DFT results

At the r²SCAN level, Ta4LaGe2 in Cmmm, no. 65 shows an orbital-resolved DOS at EF for La 5d (eV⁻¹ per La atom) of 0.37, an orbital-resolved DOS at EF for La 4f (eV⁻¹ per La atom) of 0.080, an orbital-resolved DOS at EF for Ta 5d (eV⁻¹ per Ta atom) of 0.76, an orbital-resolved DOS at EF for Ge 4s (eV⁻¹ per Ge atom) of 0.009 and an orbital-resolved DOS at EF for Ge 4p (eV⁻¹ per Ge atom) of 0.13. According to r²SCAN, Cs3Ag2YF9 in P-3m1 has an orbital-resolved DOS at EF for Ag 4d (eV⁻¹ per Ag atom) of 0.99, an orbital-resolved DOS at EF for Y 4d (eV⁻¹ per Y atom) of 0.017 and an orbital-resolved DOS at EF for F 2p (eV⁻¹ per F atom) of 0.12. According to r²SCAN, MoPd8Pt2 in P-1 has an orbital-resolved DOS at EF for Mo 4d (eV⁻¹ per Mo atom) of 1.21, an orbital-resolved DOS at EF for Pd 4d (eV⁻¹ per Pd atom) of 0.65 and an orbital-resolved DOS at EF for Pt 5d (eV⁻¹ per Pt atom) of 0.89. According to r²SCAN, Ca3Sr2Ge4 in P21/c, no. 14 has an orbital-resolved DOS at EF for Sr 4d (eV⁻¹ per Sr atom) of 0.62, an orbital-resolved DOS at EF for Ca 3d (eV⁻¹ per Ca atom) of 0.52, an orbital-resolved DOS at EF for Ge 4s (eV⁻¹ per Ge atom) of 0.006 and an orbital-resolved DOS at EF for Ge 4p (eV⁻¹ per Ge atom) of 1.06. According to r²SCAN, In2Ni8As in P4/mmm, no. 123 has an orbital-resolved DOS at EF for Ni 3d (eV⁻¹ per Ni atom) of 0.75, an orbital-resolved DOS at EF for In 5s (eV⁻¹ per In atom) of 0.092, an orbital-resolved DOS at EF for In 5p (eV⁻¹ per In atom) of 0.11, an orbital-resolved DOS at EF for As 4s (eV⁻¹ per As atom) of 0.011 and an orbital-resolved DOS at EF for As 4p (eV⁻¹ per As atom) of 0.20. At the r²SCAN level, Ru5Nb2ScB2 in Cmmm, no. 65 shows an orbital-resolved DOS at EF for Sc 3d (eV⁻¹ per Sc atom) of 0.27, an orbital-resolved DOS at EF for Nb 4d (eV⁻¹ per Nb atom) of 0.45, an orbital-resolved DOS at EF for Ru 4d (eV⁻¹ per Ru atom) of 0.39 and an orbital-resolved DOS at EF for B 2p (eV⁻¹ per B atom) of 0.14. According to r²SCAN, RuCr4Nb5 in P4/mmm, no. 123 has an orbital-resolved DOS at EF for Nb 4d (eV⁻¹ per Nb atom) of 0.39, an orbital-resolved DOS at EF for Cr 3d (eV⁻¹ per Cr atom) of 0.82 and an orbital-resolved DOS at EF for Ru 4d (eV⁻¹ per Ru atom) of 0.29. According to r²SCAN, PdRh3Ti8 in P4/mmm, no. 123 has an orbital-resolved DOS at EF for Ti 3d (eV⁻¹ per Ti atom) of 0.48, an orbital-resolved DOS at EF for Rh 4d (eV⁻¹ per Rh atom) of 0.20 and an orbital-resolved DOS at EF for Pd 4d (eV⁻¹ per Pd atom) of 0.26. At the r²SCAN level, Ba5Al2Ge7 in C2/m shows an orbital-resolved DOS at EF for Ba 5d (eV⁻¹ per Ba atom) of 0.42, an orbital-resolved DOS at EF for Al 3p (eV⁻¹ per Al atom) of 0.21, an orbital-resolved DOS at EF for Ge 4s (eV⁻¹ per Ge atom) of 0.021 and an orbital-resolved DOS at EF for Ge 4p (eV⁻¹ per Ge atom) of 0.21. According to r²SCAN, Sm3Li4Ge4 in Immm, no. 71 has an orbital-resolved DOS at EF for Sm 5d (eV⁻¹ per Sm atom) of 0.36, an orbital-resolved DOS at EF for Ge 4s (eV⁻¹ per Ge atom) of 0.009 and an orbital-resolved DOS at EF for Ge 4p (eV⁻¹ per Ge atom) of 0.31. At the r²SCAN level, Sn2NbHf6 in P-62m, no. 189 shows an orbital-resolved DOS at EF for Hf 5d (eV⁻¹ per Hf atom) of 0.59, an orbital-resolved DOS at EF for Nb 4d (eV⁻¹ per Nb atom) of 0.36, an orbital-resolved DOS at EF for Sn 5s (eV⁻¹ per Sn atom) of 0.008 and an orbital-resolved DOS at EF for Sn 5p (eV⁻¹ per Sn atom) of 0.14. At the r²SCAN level, NbScAs in Pnma, no. 62 shows an orbital-resolved DOS at EF for Sc 3d (eV⁻¹ per Sc atom) of 0.51, an orbital-resolved DOS at EF for Nb 4d (eV⁻¹ per Nb atom) of 0.57, an orbital-resolved DOS at EF for As 4s (eV⁻¹ per As atom) of 0.006 and an orbital-resolved DOS at EF for As 4p (eV⁻¹ per As atom) of 0.055.